Within r2SCAN on an unrelaxed geometry taken from a crystal, gaseous Hf(C8H14NO2)2(NEt2)2 (C8H14NO2 has SMILES COCCN=C(C)C=C(C)[O-]) (of the crystal in space group P21/c, Z = 4 (primitive cell), hypothetical packing adopted from the Zr analogue) is found to have an E[S = 1] − E[S = 0] of 256 kJ/mol.